Simulation summary

HSE06 hybrid DFT run on Cl_O in low-density a-InGaZnO4 (5.24 g/cm³), at an O site originally bonded to Ga at 1.84 Å, Ga at 1.84 Å, Zn at 2.04 Å (remark: a learned potential made the glass; not checked against measurements; one site in one model) finished: Fermi level, counted upwards from the conduction band minimum, at which the ion takes two electrons and parts into a neutral O vacancy and a distant ion (charge +1) = 0.12 eV